BaLaMnO4 (I4mm); DFT (PBEsol); magnetization M: 0.6 Bohr magnetons per atom
CrFeCoPb (F4̄3m, No. 216), on the lattice of CrFeCoGe; DFT-LDA; magnetization M: 0.8 Bohr magnetons per atom
ZrCuAl (Imma, No. 74); PBEsol+SOC (remark: doubtful: a missing or small moment may come from starting with too little spin, or none); magnetization M: 0.0 Bohr magnetons per atom
rhombohedral LaFeO₃, +2.4% biaxial strain in the (0001) plane, other dimensions held; r2SCAN meta-GGA; magnetization M: 1.0 Bohr magnetons per atom [expt.: unstrained LaFeO3 (orthorhombic perovskite, Pnma): saturation moment per atom = 0.0088 μB (single crystal, in a saturating field, weak ferromagnetic moment of canted antiferromagnet)]